Compound  Space group  Method  Volume per atom [Å³ per atom]
ErTb2FeP2  Pnma  PBE  20.1
LaTi2ScO6  Cm  PBEsol  12.0